First-principles data

formula & symmetry & system & method & remark & result \\
\hline
Pb$_4$La$_3$ & Immm & - & PBEsol & - & DOS near E$_F$ (about ±0.2 eV) 0.715 states/eV per atom \\
PbHgCu$_2$S$_2$Se$_2$ & Fmm2 & - & r2SCAN & - & DOS near E$_F$ (about ±0.2 eV) 0.251 states/eV per atom \\
Co6ZnGe & P4/mmm & spins ferromagnetic & r2SCAN & - & DOS near E$_F$ (about ±0.2 eV) 0.557 states/eV per atom; spin polarisation of the electronic states near the Fermi level -45.62 %; highest spin moment of any atom 2.171 μ_B \\
Mo$_3$V$_4$ & I4/mmm & - & LDA & - & DOS near E$_F$ (about ±0.2 eV) 0.958 states/eV per atom \\
AlAg$_2$ & Cmcm & - & LDA (VWN) & - & DOS near E$_F$ (about ±0.2 eV) 0.272 states/eV per atom \\
RuFe2ZnC & P4/mmm & - & LDA+SOC & - & DOS near E$_F$ (about ±0.2 eV) 0.847 states/eV per atom; highest spin moment of any atom 1.636 μ_B; highest atom-resolved orbital moment m$_L$ in absolute value 0.048 μ_B \\
MoV$_2$O$_6$ & P$\bar{3}$1m & (0001)-plane biaxial strain: +3.6% & PBEsol & - & DOS near E$_F$ (about ±0.2 eV) 0.446 states/eV per atom; spin polarisation of the electronic states near the Fermi level 66.13 %; highest spin moment of any atom 1.392 μ_B; E$_{strain}$ 25.69 meV/atom; average in-plane stress (tensile positive) 11.76 GPa \\
SnZnMn$_6$N$_2$ & P4/mmm & uniaxial strain ∥ [100]: +1% & PBEsol & - & DOS near E$_F$ (about ±0.2 eV) 0.770 states/eV per atom; spin polarisation of the electronic states near the Fermi level -28.29 %; highest spin moment of any atom 1.076 μ_B; E$_{strain}$ 1.355 meV/atom; tension-positive uniaxial stress 3.911 GPa \\
Pb$_2$NiIr$_2$Ti$_3$Si & Amm2 & - & LDA & - & DOS near E$_F$ (about ±0.2 eV) 0.719 states/eV per atom \\
Ta$_3$Sc & Fm$\bar{3}$m & - & HSE06 & - & DOS near E$_F$ (about ±0.2 eV) 1.165 states/eV per atom; average Fermi velocity 3.867 10⁵ m/s \\
RhMo & P4/mmm & -2.4% (001) biaxial strain, out-of-plane dimension fixed & LAK & - & DOS near E$_F$ (about ±0.2 eV) 0.468 states/eV per atom; average Fermi velocity 8.089 10⁵ m/s \\
Ce$_2$AsCl$_2$I & P4mm & - & LAK & - & DOS near E$_F$ (about ±0.2 eV) 1.683 states/eV per atom; spin polarisation of the electronic states near the Fermi level 99.28 %; highest spin moment of any atom 1.119 μ_B \\
MoLi$_2$Ag$_2$O$_4$ & C2/m & at the lattice parameters of Na$_2$Li$_2$MoO$_4$ & HSE06 & - & DOS near E$_F$ (about ±0.2 eV) 0.084 states/eV per atom; spin polarisation of the electronic states near the Fermi level 13.89 %; highest spin moment of any atom 0.594 μ_B \\
CoPtNi2 & I-4m2 & - & WC & - & DOS near E$_F$ (about ±0.2 eV) 1.280 states/eV per atom; average Fermi velocity 2.603 10⁵ m/s; spin polarisation of the electronic states near the Fermi level -66.25 %; highest spin moment of any atom 1.826 μ_B \\
SnAg$_6$ & R$\bar{3}$m & - & r2SCAN & - & DOS near E$_F$ (about ±0.2 eV) 0.257 states/eV per atom \\
Ga$_3$BN$_2$P$_2$ & P3m1 & - & PBEsol & - & DOS near E$_F$ (about ±0.2 eV) 0.059 states/eV per atom \\
PtPdZnGa & P4mm & on the lattice of PtPdAgGa & r2SCAN & - & DOS near E$_F$ (about ±0.2 eV) 0.296 states/eV per atom; average Fermi velocity 8.068 10⁵ m/s; Voigt–Reuss–Hill shear modulus 35.93 GPa; Hill Young's modulus E$_H$ 98.13 GPa; elastic modulus C$_{11}$ 186.7 GPa; elastic modulus C$_{12}$ 77.47 GPa \\
Zr2Au4Mg3 & C2/m & on the lattice of Zr2Au4Zn3 & AM05 & - & DOS near E$_F$ (about ±0.2 eV) 0.533 states/eV per atom \\
L12 Cu$_3$Au & - & [001], [110] shear strain component = +3.6% & r2SCAN & - & DOS near E$_F$ (about ±0.2 eV) 0.281 states/eV per atom; average Fermi velocity 9.094 10⁵ m/s; E$_{strain}$ 2.908 meV/atom; shear stress 2.427 GPa \\
Sn$_7$Au$_2$Ca & I4/mmm & uniaxial strain ∥ [001]: +1.5% & MS0 & - & DOS near E$_F$ (about ±0.2 eV) 0.406 states/eV per atom \\
Ag7Au2 & I4/mmm & - & LDA & doubtful & DOS near E$_F$ (about ±0.2 eV) 0.232 states/eV per atom \\
VB$_3$ & R$\bar{3}$m & uniaxial strain ∥ [1$\bar{1}$00]: -1.6% & r2SCAN & - & DOS near E$_F$ (about ±0.2 eV) 0.146 states/eV per atom; E$_{strain}$ 3.555 meV/atom; tension-positive uniaxial stress -9.228 GPa \\
SnCuAg$_2$Se$_4$ & I$\bar{4}$ & - & r2SCAN & - & DOS near E$_F$ (about ±0.2 eV) 0.625 states/eV per atom \\
AlIn$_2$NiO$_6$ & R3 & - & PBEsol+SOC & - & DOS near E$_F$ (about ±0.2 eV) 0.391 states/eV per atom; highest spin moment of any atom 0.767 μ_B; highest atom-resolved orbital moment m$_L$ in absolute value 0.053 μ_B \\
GaIn$_3$Te$_3$Se & Cm & uniaxial strain ∥ [010]: -1.5% & PBEsol & - & DOS near E$_F$ (about ±0.2 eV) 0.422 states/eV per atom; E$_{strain}$ 0.853 meV/atom; tension-positive uniaxial stress -0.661 GPa \\
MnTa$_4$ & I4/m & at the lattice parameters of Ta$_4$Mo & optB86b-vdW & - & DOS near E$_F$ (about ±0.2 eV) 0.938 states/eV per atom \\
Ag$_2$FeLa$_4$ & C2/m & at 6 GPa & HSE06 & doubtful: it relaxed to a cell whose proportions differ from the given one's by over 8% & DOS near E$_F$ (about ±0.2 eV) 0.628 states/eV per atom \\
LiS$_8$ & Cm & - & v2-sregTM & - & DOS near E$_F$ (about ±0.2 eV) 0.207 states/eV per atom \\
AgAu$_5$ & P$\bar{6}$2m & - & r2SCAN & - & DOS near E$_F$ (about ±0.2 eV) 0.279 states/eV per atom \\
Zr$_4$HfN$_5$ & I4/mmm & (001)-plane biaxial strain: +1.2% & LDA & - & DOS near E$_F$ (about ±0.2 eV) 0.321 states/eV per atom; E$_{strain}$ 6.860 meV/atom; average in-plane stress (tensile positive) 7.580 GPa \\
PdCuN$_2$ & I$\bar{4}$2d & - & r2SCAN & - & DOS near E$_F$ (about ±0.2 eV) 0.634 states/eV per atom \\
Pt$_2$NiCo & P$\bar{6}$m2 & - & r2SCAN+rVV10 & - & DOS near E$_F$ (about ±0.2 eV) 0.973 states/eV per atom; spin polarisation of the electronic states near the Fermi level -66.49 %; highest spin moment of any atom 2.141 μ_B \\